First-principles data

YScF6 (Fm-3m), Zr dopant on an Y site (ZrY), 1 of 4 replaced
functional: GGA-PBEsol
total spin magnetic moment of the cell: 1 μB
maximum site-projected spin moment: 0.495 μB